Simulation summary

formula; case; theory; remark; result
otherwise H-covered Si(001)-2×1; band of the umbrella of CH3 bonded to Si (one mode per cell) at the reacting site after the step SiH3CH3(g) → SiH2CH3* + H* (at the two atoms of one dimer (bare Ge and bare Ge)), 2.4 nm² cell; rev-vdW-DF2; the product may have lower forms; harm. freq. 1234 cm⁻¹
hydroxylated α-Al2O3(0001), with 15.3 bridging OH per nm²; "band of the Al-O stretch of OH bonded to two Al (mixed with the motion of the slab's own bonds; one mode per cell) at the reacting site after the step O-H* + SiMe3Cl → O-SiMe3* + HCl, 1.4 nm² cell"; HSE06-D3(BJ); "such values missed their lab check in r2SCAN+rVV10; the product may have lower forms; less sure, as it couples to atoms that were held"; harm. freq. 665 cm⁻¹
Q³ α-cristobalite SiO2(101) surface (4.9 SiOH nm⁻²); "band of the O-H stretch of hydrogen-bonded OH bonded to Si (the lower in wavenumber of 2 such; one mode per cell) at the reacting site after the step O-H* + SiPh(OMe)3 → O-SiPh(OMe)2* + MeOH, 1.6 nm² cell"; PBEsol; "such values missed their lab check in r2SCAN+rVV10; the product may have lower forms"; harm. freq. 3080 cm⁻¹
pristine β-Si3N4(0001); "band of the umbrella of CH3 bonded to C (mixed with the wag of CH2 bonded to C and N; 6 modes per cell) at the reacting site after the step Hf(NEtMe)4 → Hf(NEtMe)3* + NEtMe*, 1.5 nm² cell"; rev-vdW-DF2; "such values missed their lab check in r2SCAN+rVV10; the product may have lower forms"; ω_harm (intensity-weighted mean) 1340 cm⁻¹
4H-CSi; scandium–carbon complex (Sc_Si–C_i), 4H polytype, charge -2, Cs symmetry, local vibrational mode: the highest of 3, mainly a stretch of C-C; HSE06 at r2SCAN's lattice; -; harm. freq. 1513 cm⁻¹
hydroxylated m-HfO2(-111) surface (coverages in nm⁻²: terminal OH 2.3, bridging OH 2.3, H2O 2.3); "band of the wag of OH2 bonded to Hf (mixed with the rock of OH2 bonded to Hf; the higher in wavenumber of 2 such; 3 modes per cell), 1.3 nm² cell"; PBEsol; such values missed their lab check in r2SCAN+rVV10; ω_harm (intensity-weighted mean) 1108 cm⁻¹
gaseous OsS2⁻; doublet, anion of: osmium disulfide; ωB97X-D3(BJ); -; "mode 1 harmonic frequency (3 modes sorted low to high) 78 cm⁻¹; mode 2 harmonic frequency (3 modes sorted low to high) 528 cm⁻¹; mode 3 harmonic frequency (3 modes sorted low to high) 540 cm⁻¹"